Calculated properties

Ca3S2Te [P-3m1], -0.75% biaxial strain in the (0001) plane / DFT-r2SCAN / theoretical band gap 1.54 eV
CuAuF4 [C2/m] / HSE03 / largest spin moment on one atom 0.794 μB
ZnIn3PTe4 [P1] / r2SCAN+D3(BJ) / volume 31.5 Å³ per atom
Ga3AlN4 [I-42m], -3% uniaxial strain along [001] / DFT-PBEsol / energy relative to the unstrained cell 5.067 meV/atom / uniaxial stress, positive in tension -4.585 GPa
NaYAs2O7 [C2], +2% uniaxial strain along [100], other dimensions held / DFT-HSE06 / theoretical band gap 5.67 eV
CsKScBiS4 [P2/m] / DFT-PBEsol / transverse speed of sound in a polycrystal 2.468 km/s / elastic Debye temperature 275.8 K
hexagonal zirconium monoxide [P-62m], uniaxial strain ε = -0.8% along [1-100] / DFT (LDA) / density of states within about 0.2 eV of the Fermi level 0.051 states/eV per atom
In3Al5P6As2 [R3m] / DFT-PBEsol / energy of formation -0.38 eV per atom
Nb3Pd [Pm-3n] / DFT-r2SCAN / bulk modulus 197 GPa
InGaOSe2 [Cc] / DFT-PBEsol / lowest optical phonon at the zone centre (negative if imaginary) 38.64 cm⁻¹ / mean electronic relative permittivity 5.697 / long-wavelength refractive index (mean over directions) 2.387
Rb2PdH6 [Fm-3m], uniaxial strain ε = -1.6% along [110] / DFT-r2SCAN / volume 17.1 Å³ per atom
Cd2SnSSe2 [P3m1] / DFT-PBEsol / volume 29.4 Å³ per atom
InAlSe2 [C2/c] / DFT-r2SCAN / transverse speed of sound in a polycrystal 1.584 km/s / elastic Debye temperature 173.9 K
La2SeF2Cl2 [R-3m] / r2SCAN+D4 (remark: doubtful: it includes the strain energy of another functional's geometry) / energy of formation -3.40 eV per atom
TiIrRhSn [I-4m2] / DFT-PBEsol / elastic constant C44 86.11 GPa / Poisson's ratio (Hill average) 0.324 / longitudinal speed of sound in a polycrystal 5.236 km/s / transverse speed of sound in a polycrystal 2.674 km/s / elastic Debye temperature 358.6 K
TlSe-type InGaTe2 [I4/mcm], at p = 2 GPa / DFT-HSE06 / theoretical band gap 0.00 eV